1. β-Si3N4(0001) with 6.0 NH2 and 6.0 NH per nm², N atom (in C6H18N3Zr; bonded to 2 H and Zr; accepting an H bond from N) of the adsorbed product of the step N-Zr(NEtMe)3* + NH3 → N-Zr(NH2)(NEtMe)2* + HNEtMe (earlier: Zr(NEtMe)4 binds at N-H and loses NEtMe as HNEtMe), coverage 0.67 per nm²: r2SCAN+rVV10 (remark: the product may have lower forms) bond length N-H 1.01 Å, bond length N-Zr 2.13 Å, hydrogen-bond length from H to its acceptor (accepted from N) 2.07 Å, height above the adsorbate-free surface's top heavy atom 2.2 Å